Computed values

## Ni2HfGe2 (space group P4/nmm)
SevenNet-0 (machine-learned potential) results
formation energy: -0.53 eV per atom

## Mg2Cd4TeSe5 (space group P1)
PET-OMat-S (machine-learned potential) results
formation energy: -0.78 eV per atom

## LaYSc2O8 (space group Cm)
DFT-r2SCAN results
formation energy: -3.13 eV per atom

## Sn3GeO8 (space group Immm)
DFT-PBEsol results
formation energy: -1.75 eV per atom

## Hf2NbC3 (space group I4/mmm)
DFT-r2SCAN results
formation energy: -1.03 eV per atom

## Ta4Nb3N7 (space group P-6m2)
DFT-PBEsol results
formation energy: -1.33 eV per atom

## CaPdSn2 (space group Cmcm)
DFT (LDA) results
remark: doubtful: it includes the strain energy of another functional's geometry
formation energy: -0.74 eV per atom

## WSnS3Te (space group Imm2)
DFT-PBEsol results
formation energy: -0.39 eV per atom

## Ta3Al (space group Cmcm)
r2SCAN+rVV10+SOC results
remark: doubtful: it includes the strain energy of another functional's geometry
formation energy: -0.19 eV per atom
experiment: Ta3Al (phase not stated): formation enthalpy = -37.2 kJ/mol (298 K, Knudsen effusion mass spectrometry)

## Rb2NaP (space group P63/mmc)
r2SCAN+SOC results
remark: doubtful: it includes the strain energy of another functional's geometry
formation energy: -0.36 eV per atom

## two-layer pseudowollastonite (monocalcium silicate)
r2SCAN+rVV10 results
remark: doubtful: it includes the strain energy of another functional's geometry
formation energy: -3.30 eV per atom
experiment: formation enthalpy = -389.2 kcal/mol (pseudowollastonite, 298 K)

## Hf4Ni2AsP (space group P-1)
DFT-r2SCAN results
formation energy: -0.95 eV per atom

## Ti2Pt2GaSb (space group I-42d)
rev-vdW-DF2 results
remark: doubtful: it includes the strain energy of another functional's geometry
formation energy: -0.81 eV per atom

## MgSb2F8 (space group C2/m)
SCAN+rVV10 results
remark: doubtful: it includes the strain energy of another functional's geometry
formation energy: -2.86 eV per atom

## PbSi2Ge2O9 (space group Ama2)
BEEF-vdW results
remark: doubtful: it includes the strain energy of another functional's geometry
formation energy: -2.04 eV per atom

## TaRuCu2 (space group I4/mmm)
DFT-PBEsol results
formation energy: -0.10 eV per atom